{"compound": "monoclinic Al₂LiSe₃I", "space_group": "Cm, #8", "method": "r2SCAN+rVV10", "formation energy per atom [eV per atom]": -1.07}